Simulation summary

We ran PBEsol ΔSCF on r2SCAN+rVV10 geometries on a C atom (bonded to 2 H, C and Si) of intact adsorbed Si(nPr)(OMe)3 on monoclinic HfO2(-111) hydroxylated to 2.3 bridged and 2.3 terminal OH groups/nm² (at a coverage of 0.76/nm²) (remark: not checked against measurements) and found that its core-level C 1s binding-energy shift (relative to C bonded to 2 H, C and Si in gaseous Si(nPr)(OMe)3) is -0.92 eV.